## O$_{6}$ReSb (space group R$\bar{3}$), start: HSE06
G₀W₀@HSE06 results
smallest direct quasiparticle gap from G0W0 on top of HSE06: 3.76 eV
smallest vertical gap relative to the band gap E$_{g}$, both from HSE06-based G₀W₀: 0.39 eV